Computed values

crystal & symmetry & case & method & result \\
\hline
Pt$_2$SSe$_3$ & - & Sb incorporated on the Se sublattice (Sb$_{Se}$) (site 5 of 6) in a sheet, 5.56% Sb & DFT-PBEsol & density of electronic states g(E) within roughly 0.4 eV on either side of the Fermi level 0.385 states/eV per atom \\
MgRuO4 & P2/c & - & DFT-PBEsol & density of electronic states g(E) within roughly 0.4 eV on either side of the Fermi level 0.617 states/eV per atom; Hill shear modulus 67.65 GPa; VRH Young's modulus 175.3 GPa; Poisson's ratio (Voigt–Reuss–Hill average) 0.295; longitudinal wave velocity of the polycrystalline aggregate 6.875 km s⁻¹; transverse elastic wave velocity in the polycrystal 3.705 km s⁻¹ \\